* clean Ir(111), surface Ir atom (bonded to 9 Ir, and to O of the adsorbate; level with the adsorbate-free surface's top heavy atom) beside intact adsorbed SO2, surface coverage 0.98 nm⁻²: r2SCAN ΔSCF on r2SCAN+rVV10 geometries Ir 4f7/2 core-level binding energy relative to EF (calibrated against one experimental peak) 60.65 eV, ΔBE(Ir 4f7/2) vs. the substrate peak -0.16 eV, initial-state Ir 4f7/2 chemical shift referenced to the substrate signal -0.20 eV, core-hole screening contribution to the Ir 4f7/2 BE shift relative to the substrate signal 0.04 eV